Compound	Space group	System	Functional	Heat of solution of Ru [eV]	Heat of solution of Ru at saturation [eV]	Change of volume by one atom of Ru [Å³]
Hf₃YN₄	P6₃/mmc, No. 194	dilute solid solution of ruthenium	DFT (r2SCAN)	1.87	1.99	-3.1
Ir₂Fe₃	C2/m, No. 12	dilute solid solution of ruthenium	DFT (r2SCAN)	0.20	0.20	2.0
Ga₂Zr₆C	P2₁/c, No. 14	dilute solid solution of ruthenium	DFT (r2SCAN)	-0.98	0.46	-1.1
InZr₃N	Cmcm, No. 63	dilute solid solution of ruthenium	DFT (r2SCAN)	-0.38	1.04	-8.5
TiZr₂N	Immm, No. 71	dilute solid solution of ruthenium	DFT (r2SCAN)	0.74	2.28	-4.2
Co₇Fe₃	C2/m, No. 12	dilute solid solution of ruthenium	DFT (r2SCAN)	0.34	0.34	3.4